Calculated properties

Fe3Co2Ni2 (Cm, monoclinic), +3% equibiaxial strain in (010) by PBEsol => DOS(EF) 1.158 states/eV per atom, spin polarization ratio near the Fermi energy -71.05 %, highest spin moment of any atom 2.656 μ_B, strain energy 21.85 meV atom⁻¹, half-trace of the in-plane stress tensor (compression negative) 9.784 GPa
WReS2Te2 (P-6m2, hexagonal) by r2SCAN (remark: doubtful: it includes the strain energy of another functional's geometry) => formation enthalpy -0.15 eV atom⁻¹
PbZnTe2 (P-6m2, hexagonal) by optB88-vdW => formation enthalpy -0.23 eV atom⁻¹
LaYLu2O6 (P4/mmm, tetragonal) by PBEsol => average electron effective mass 0.66 m_e
TbN (Fm-3m), -1.6% uniaxial strain along [111] by PBEsol (remark: doubtful) => density of electronic states g(E) within roughly 0.2 eV on either side of the Fermi level 1.966 states/eV per atom, spin polarization ratio near the Fermi energy -96.19 %
Sc2InN3 (P-3m1, trigonal) by PBE (remark: doubtful) => ne − no -0.049
rock-salt scandium monosulfide, under biaxial strain of +4.5% in the (111) plane, other dimensions fixed by r2SCAN => density of electronic states g(E) within roughly 0.2 eV on either side of the Fermi level 0.576 states/eV per atom, ⟨vF⟩ 6.666 10⁵ m/s, strain energy 47.10 meV atom⁻¹, half-trace of the in-plane stress tensor (compression negative) 8.812 GPa
Co2OF3 (Imma, orthorhombic) by PBE+U => highest spin moment of any atom 3.050 μ_B